Calculated properties

- Al(N(CH3)2)2(EtCp)* → Al(N(CH3)2)2* + (EtCp)* step on Al-terminated NiAl(100): RPBE//rev-vdW-DF2 (remark: the barrier may be far too high, as the path may not begin at the reactant's lowest pose; an earlier saddle may be higher; no saddle was found on the path) peak energy of the proposed reaction pathway with respect to the gaseous reactant -1.66 eV